Simulation summary

| Crystal | Symmetry | System | Functional | Be displacement from the ideal lattice site [Å] |
|---|---|---|---|---|
| zinc-blende AlAs | F$\bar{4}$3m, #216 | Be substitutional on Al, charge state -1 | DFT-r2SCAN | 0.00 |